When a Ge atom (bonded to 3 O at 1.75 to 1.77 Å and 1 Ge at 2.51 Å; 1.4 Å from the defect's centre; 2.9 Å into the amorphous GeO2 from the interface) at an O vacancy (charge 0; 1.5 Å into the amorphous GeO2 from the interface) in a stack of GeO₂/Ge(001) is calculated with r2SCAN ΔSCF on HSE06 geometries (remark: atoms' shifts narrowly missed their lab check; one small model of the interface), the Ge 2p chemical shift relative to the same atom in the absence of the defect is -0.67 eV.